At the r²SCAN+rVV10 shifted to the HSE06 gap level, F2HgINa [P21/m, no. 11] shows a refractive index extrapolated to infinite wavelength of 1.93, an ion-clamped dielectric constant of 3.72, a RI at 589 nm of 2.01, a static electronic birefringence of 0.307, a birefringence value (Δn) at λ = 589 nm of 0.359 and an Abbe coefficient of 14.
At the r2SCAN level, intermetallic V5RhIr4 [P4/mmm, no. 123] shows a magnetic moment of 0.27 Bohr magnetons per atom.
At the r2SCAN level, intermetallic Ca2Y2Zn3 [R-3m, no. 166] shows an ε″ (interband, 3 eV) of 9.1 and an ε″ (interband, 5 eV) of 4.5.
According to r2SCAN, intermetallic Nb4W3Mo4 [C2/m, no. 12] has a minimum tungsten–molybdenum bond distance d_min of 2.74 Å, a minimum niobium–molybdenum bond distance d_min of 2.76 Å and a shortest W–W distance of 2.78 Å.
At the r²SCAN+U+rVV10 level, RbCoVCl6 (rubidium cobalt vanadium chloride) [C2, no. 5] shows a mean Co spin magnetic moment including the spin polarization it induces of 3 μB and a mean V spin magnetic moment including the spin polarization it induces of 2 μB.
According to HSE06, ordered K1.5Na0.5BO3 [P-3m1, no. 164] has a calculated direct band gap of 2.05 eV.
According to r²SCAN+rVV10, Ni2GaTe3 [P-3m1] has an unscreened Drude plasma frequency ħω_p of 3.28 eV, a minimum principal-axis bare plasma energy ħω_p,min of 2.56 eV, an energy of the lowest-lying plasmon of 17.51 eV, a −ε′/ε″ (633 nm) of 0.39, a solar absorptance αs (opaque) of 38 % and a luminous transmittance T_lum for a 10 nm thin film of 24 %.
At the r²SCAN+rVV10 level, Sr2AlGeP [P21/m] shows an energy offset between the first and second valence bands of 0.45 eV.